Computed values

Task: estimate the r2SCAN meta-GGA result for Sc2PdCu2(101) (I4/mmm) (9.6 Å film).
Answer: average nearest-neighbour interatomic distance 2.614 Å, distance between the top and bottom atomic planes of the slab 8.689 Å and minimum distance between any two atoms 2.472 Å

Task: estimate the GGA-PBEsol result for the (010) surface of ScTi2N2 (Immm) (4.1 Å film).
Answer: surface formation energy 1.96 J/m2